Simulation summary

tetragonal CoPt (space group No. 129), at the lattice parameters of RuPt by SevenNet-0 (machine-learned potential) (remark: without LO-TO splitting) => highest optical phonon frequency at Γ 183 cm-1
monoclinic ordered In0.5Ga0.5As (space group No. 8), ε_biax = +1.5% in the (001) plane, all other strains zero by r2SCAN meta-GGA (remark: without LO-TO splitting) => highest optical phonon frequency at Γ 242 cm-1
monoclinic LuWN3 (space group No. 11) by DFT (PBEsol) (remark: without LO-TO splitting) => highest optical phonon frequency at Γ 941 cm-1
rhombohedral tellurium trioxide (TeO3) (space group No. 167) by r²SCAN+D3(BJ) (remark: without LO-TO splitting) => highest optical phonon frequency at Γ 853 cm-1
tetragonal ordered Ta0.5Nb0.5Pd (space group No. 123) by PET-OMat-S (machine-learned potential) (remark: without LO-TO splitting) => highest optical phonon frequency at Γ 212 cm-1
TiZrS3Se (space group Cm), on the lattice of HfZrS3Se by rVV10 (remark: without LO-TO splitting) => highest optical phonon frequency at Γ 304 cm-1
orthorhombic Sn5Ge2Pb3 (space group No. 44) by r2SCAN meta-GGA (remark: without LO-TO splitting) => highest optical phonon frequency at Γ 211 cm-1
monoclinic Ta6O (space group No. 12), P = 5 GPa by r2SCAN meta-GGA (remark: without LO-TO splitting) => highest optical phonon frequency at Γ 666 cm-1
hexagonal InBiO2 (space group No. 194) by PET-OMat-S (machine-learned potential) (remark: without LO-TO splitting) => highest optical phonon frequency at Γ 503 cm-1
rhombohedral SnGe4SSe4 (space group No. 160), -3% uniaxial deformation along [0001] by DFT (PBEsol) (remark: doubtful: it relaxed to a cell whose proportions differ from the given one's by over 8%; without LO-TO splitting) => highest optical phonon frequency at Γ 229 cm-1
LiPbBi (space group P4/nmm) by DFT (PBEsol) (remark: without LO-TO splitting) => highest optical phonon frequency at Γ 276 cm-1
LaPtAl4Ge2 (space group R-3m), on the lattice of LaNiAl4Ge2 by r2SCAN meta-GGA (remark: without LO-TO splitting) => highest optical phonon frequency at Γ 336 cm-1
trigonal LaHfBiO6 (space group No. 149) by HSE06 hybrid DFT (remark: without LO-TO splitting) => highest optical phonon frequency at Γ 644 cm-1
HfTiZrPd (space group P4mm) by SevenNet-0 (machine-learned potential) (remark: without LO-TO splitting) => highest optical phonon frequency at Γ 183 cm-1
ZnTiGa2 (space group P4/mmm), on the lattice of MgTiGa2 by HSE03 (remark: without LO-TO splitting) => highest optical phonon frequency at Γ 237 cm-1
tetragonal rubidium tetrafluoroaluminate (RbAlF4) (space group No. 123) by DFT (PBEsol) (remark: without LO-TO splitting) => highest optical phonon frequency at Γ 664 cm-1
monoclinic Mg3Pd6Ag2Au (space group No. 12), ε_biax = +1.6% in the (001) plane, all other strains zero by r2SCAN meta-GGA (remark: without LO-TO splitting) => highest optical phonon frequency at Γ 233 cm-1
monoclinic In3GaAlP5 (space group No. 8), P = 6 GPa by DFT (PBEsol) (remark: without LO-TO splitting) => highest optical phonon frequency at Γ 462 cm-1
tetragonal SrZrPd2 (space group No. 123), -1% biaxial strain parallel to (001) by HSE06 hybrid DFT (remark: without LO-TO splitting) => highest optical phonon frequency at Γ 177 cm-1
monoclinic Zr6AlGa2N3 (space group No. 12) by DFT (PBEsol) (remark: without LO-TO splitting) => highest optical phonon frequency at Γ 528 cm-1
TiMnCoSn (space group F-43m), -1.5% biaxial strain in the (001) plane by DFT (PBEsol) (remark: without LO-TO splitting) => highest optical phonon frequency at Γ 279 cm-1
tetragonal Mg2PtZn (space group No. 123) by PET-MAD-S 1.6 (machine-learned potential) (remark: without LO-TO splitting) => highest optical phonon frequency at Γ 330 cm-1
orthorhombic Rb2Li2TeSe (space group No. 74), -1% uniaxial deformation along [001] by DFT (PBEsol) (remark: without LO-TO splitting) => highest optical phonon frequency at Γ 340 cm-1
cubic SbRh3 (space group No. 221) by r2SCAN meta-GGA (remark: without LO-TO splitting) => highest optical phonon frequency at Γ 229 cm-1
trigonal Pb2SnSTe2 (space group No. 156), ε_biax = +1.6% in the (0001) plane, all other strains zero by r2SCAN meta-GGA (remark: without LO-TO splitting) => highest optical phonon frequency at Γ 173 cm-1
CaMgAu2Sn (space group I-4m2), on the lattice of SrMgAu2Sn by SevenNet-0 (machine-learned potential) (remark: without LO-TO splitting) => highest optical phonon frequency at Γ 186 cm-1
BC8 silicon, ε_biax = +1.5% in the (110) plane, all other strains zero by r2SCAN meta-GGA (remark: doubtful: differences from other cells or methods may come from unequal k-meshes, smearings or other settings; without LO-TO splitting) => highest optical phonon frequency at Γ 442 cm-1; vs experiment: unstrained Si (diamond, Fd-3m): highest zone-centre phonon = 15.56 THz, or 519 cm⁻¹ (Raman spectroscopy)
monoclinic yttrium pentaphosphide (YP5) (space group No. 11), +0.8% uniaxial deformation along [010] by HSE06 hybrid DFT (remark: without LO-TO splitting) => highest optical phonon frequency at Γ 519 cm-1
cubic ScCdNi4 (space group No. 216), at the lattice parameters of ScMnNi4 by DFT (PBEsol) (remark: without LO-TO splitting) => highest optical phonon frequency at Γ 390 cm-1
monoclinic Ca4PSbBr2 (space group No. 10) by PET-OMAD-S (machine-learned potential) (remark: without LO-TO splitting) => highest optical phonon frequency at Γ 254 cm-1
tetragonal CaPt2Sn (space group No. 123) by DFT (PBEsol) (remark: without LO-TO splitting) => highest optical phonon frequency at Γ 244 cm-1
cubic Y2CuGa (space group No. 225) by DFT (PBEsol) (remark: without LO-TO splitting) => highest optical phonon frequency at Γ 164 cm-1